First-principles data

K₂CeMnO₄ (space group P2/m) | r2SCAN+U | total magnetic moment per atom 0.00 μB per atom